Computed values

BaInGaO4 [Pnma]
functional: r2SCAN+rVV10
calculated VBM–CBM gap: 2.72 eV

monoclinic Pb2PdF6 [C2/m, no. 12]
functional: HSE
calculated VBM–CBM gap: 3.68 eV